Computed values

A Hf atom (in C3H9HfNO; bonded to N and O, and to 3 O of the surface) of the adsorbed product of the step (O)2Hf(NEtMe)2* + H2O → (O)2Hf(NEtMe)(OH)* + HNEtMe (earlier: Hf(NEtMe)4 binds at O-H and loses NEtMe as HNEtMe, then the grafted group loses NEtMe as HNEtMe to another O-H) on hydroxylated monoclinic HfO2(-111), with 2.3 terminal OH and 2.3 bridging OH per nm² (coverage 0.76 per nm²) was studied in r²SCAN ΔSCF on r²SCAN+rVV10 geometries (remark: its lab check passed, but had no case like this; its calibration, in a metal, may not carry over; the product may have lower forms; less sure for a transition metal in a compound), where its Hf 4f7/2 core-level binding energy (CLBE, from the surface's pre-adsorption vacuum level, aligned to one measured peak) equals 20.81 eV.